Computed values

orthorhombic Mg2PdO4 (Imma, orthorhombic), Ca dopant on a Mg site (CaMg) (6-fold site), 1 out of 16
functional: PBEsol
substitution energy: 0.2 eV

Mg4Rh7As6 (Im-3m)
functional: HISS
density of states within about 0.4 eV of the Fermi level: 0.237 states/eV per atom

TiMo2NbC4 (C2/m), (010) surface, 6.1 Å film
functional: HSE06
work function: 4.1 eV

tetragonal WGe2 (I4/mmm, tetragonal), Sn dopant on a W site (SnW), 1 out of 9
functional: PBEsol
substitution energy: 3.4 eV

tetragonal RuPt3 (P4/mmm, tetragonal)
functional: PET-MAD-S 1.6 (machine-learned potential)
energy of formation: 0.0 eV per atom

Sr2Hg3Al (P-6m2)
functional: HSE06
calculated band gap: 0.0 eV

monoclinic Ge5Si2C (Cm, monoclinic), neutral vacant C site (VC), 32-atom simulation cell
functional: GFN1-xTB (tight binding)
density of states within about 0.4 eV of the Fermi level: 0.266 states/eV per atom

SrCa2PdAl3Ge2 (Amm2)
functional: SG4
calculated band gap: 0.0 eV